First-principles data

Ti$_{5}$AlTe$_{2}$ [I4/mcm] by r2SCAN -> number of electrons in occupied 5p states per Te atom 4.3, occupied Te 5p band centre relative to E$_{F}$ -5.17 eV